First-principles data

C2MgO6Sr [R-3] was studied in r2SCAN meta-GGA, where its modulus of rigidity equals 38 GPa and its E equals 100 GPa.
Ca3Al2As4 [C2/c] was studied in r2SCAN+rVV10, where its modulus of rigidity equals 35 GPa and its E equals 88 GPa.